Calculated properties

Task: estimate the HSE06 on r²SCAN geometries result for heavily doped InGaZnO4 (R3m) in which 1.4×10²¹ lutetium atoms per cm³ replace 11.1% of the zinc atoms (ordered uncharged dopants in a crystal with separate gallium and zinc layers, r2SCAN-optimized lattice of the undoped material, spin-orbit effects ignored) (remark: this method missed its lab check).
Answer: EF − EV 4.367 eV, increase in the optical absorption threshold energy 1.385 eV, electron Drude effective mass 0.445 m_0 and bare free-carrier plasmon energy 2.05 eV

Q: What does TASK on r²SCAN geometries give for bulk CdTe (F-43m) in which 1.56% of the tellurium sites are occupied by chlorine (impurity density 2.3×10²⁰ cm⁻³) (periodically repeated neutral impurity, at the pure host's r2SCAN+rVV10 lattice constants, SOC not included) (remark: the same calculation in HSE06 missed its lab check)?
A: The EF − EV is 2.545 eV, the increase in the optical absorption threshold energy is 0.634 eV, the electron Drude effective mass is 0.309 m_0 and the bare free-carrier plasmon energy is 1.00 eV.

Q: What does r²SCAN give for bulk InAs (F-43m) in which 3.12% of the indium sites are occupied by hafnium (impurity density 5.6×10²⁰ cm⁻³) (periodically repeated neutral impurity, at the pure host's r2SCAN+rVV10 lattice constants, SOC not included) (remark: the same calculation in HSE06 missed its lab check; the sampled k-points may miss some valleys; dopant states pin the Fermi level, so the carrier count is an estimate)?
A: The EF − EV is 1.449 eV, the increase in the optical absorption threshold energy is 1.409 eV, the electron Drude effective mass is 0.294 m_0 and the bare free-carrier plasmon energy is 1.26 eV.

Q: What does TASK on r²SCAN geometries give for InGaZnO4:Ta (R3m) at a doping concentration of 7.7×10²⁰ cm⁻³ (6.25% of Zn replaced) (crystalline, separate Ga and Zn layers, periodic dopants (q = 0, site sym. m), undoped r2SCAN cell, w/o SOC) (remark: the same calculation in HSE06 missed its lab check)?
A: The EF − EV is 4.213 eV, the increase in the optical absorption threshold energy is 1.567 eV, the electron Drude effective mass is 0.662 m_0 and the bare free-carrier plasmon energy is 2.19 eV.

Task: estimate the LAK on r²SCAN geometries result for α-Ga2O3 (R-3c) with Hf on 6.25% of the Ga sites (2.6×10²¹ cm⁻³) (periodic array of neutral dopants, at the undoped r2SCAN lattice, no spin-orbit coupling) (remark: the same calculation in HSE06 missed its lab check).
Answer: EF − EV 5.729 eV, electron Drude effective mass 0.588 m_0 and bare free-carrier plasmon energy 2.46 eV

Q: What does LAK on r²SCAN geometries give for InGaZnO4 (R3m) with Tl on 6.25% of the Zn sites (7.7×10²⁰ cm⁻³) (crystal with Ga and Zn in separate layers, periodic array of neutral dopants, at the undoped r2SCAN lattice, no spin-orbit coupling) (remark: the same calculation in HSE06 missed its lab check; the Fermi level is uncertain)?
A: The EF − EV is 2.654 eV and the increase in the optical absorption threshold energy is 0.684 eV.